Crystal; Space group; Method; Remark; Result
NaBe4As3; No. 123; PET-OMAD-S (machine-learned potential); doubtful: the cell is unstable against strain in DFT; "elastic tensor component C11 141.0 GPa; elastic tensor component C12 17.93 GPa; elastic tensor component C13 17.20 GPa; elastic tensor component C33 60.28 GPa; elastic tensor component C44 -2.84 GPa"
Ag4HF3; No. 221; PET-MAD-S 1.6 (machine-learned potential); -; "elastic tensor component C11 96.54 GPa; elastic tensor component C12 62.52 GPa; elastic tensor component C44 -6.58 GPa"